Calculated properties

r2SCAN+rVV10 run on Rb2SbBrCl6 (space group P-1) finished: Br NQCC (absolute value) = 52.8 MHz, frequency of the uppermost Br NQR line = 27.5 MHz
r2SCAN meta-GGA run on Co3NiAlGe3 (space group R3) finished: Ni NQCC (absolute value) = 1.47 MHz, frequency of the uppermost Ni NQR line = 0.733 MHz, zz component of the Al electric-field-gradient tensor in its principal axis system = -1.21 ×10²¹ V/m², EFG asymmetry parameter η at the Al site = 0.00, Al NQCC (absolute value) = 4.29 MHz, frequency of the uppermost Al NQR line = 1.29 MHz
r2SCAN meta-GGA run on MgCoB (space group P4/nmm) finished: Co NQCC (absolute value) = 22.9 MHz, frequency of the uppermost Co NQR line = 4.92 MHz, zz component of the B electric-field-gradient tensor in its principal axis system = 0.70 ×10²¹ V/m², EFG asymmetry parameter η at the B site = 0.00, B NQCC (absolute value) = 0.692 MHz, frequency of the uppermost B NQR line = 0.346 MHz
r2SCAN meta-GGA run on Sr3IrIn3Ge2 (space group P-62m) finished: In NQCC (absolute value) = 190 MHz, frequency of the uppermost In NQR line = 31.4 MHz, zz component of the Ge electric-field-gradient tensor in its principal axis system = -17.7 ×10²¹ V/m², EFG asymmetry parameter η at the Ge site = 0.00, Ge NQCC (absolute value) = 83.8 MHz, frequency of the uppermost Ge NQR line = 14.0 MHz